Simulation summary

HSE06 + spin-orbit coupling run on Ca2SnTe3 in #71, electrons in the conduction band finished: Seebeck coefficient at 600 K (doping 1e+18 per cm³) = -596 μV/K, Seebeck coefficient at 600 K (doping 1e+19 per cm³) = -399 μV/K, Seebeck coefficient at 600 K (doping 1e+20 per cm³) = -209 μV/K, Seebeck coefficient at 600 K (doping 1e+21 per cm³) = -44 μV/K
HSE06 + spin-orbit coupling run on ZnSnSbAs in #160 finished: undoped carriers of each sign (300 K) = 4.2e+16 per cm³, undoped carriers of each sign (600 K) = 1.5e+18 per cm³, undoped carriers of each sign (900 K) = 6.9e+18 per cm³